DFT results

| Crystal | Functional | Remark | Reaction energy (each species adsorbed separately) [eV] |
|---|---|---|---|
| bond scission of adsorbed SiHCl$_2$ that gives SiCl$_2$* and H* on rhodium (100) | r²SCAN+rVV10//rev-vdW-DF2 | not checked against measurements | -0.81 |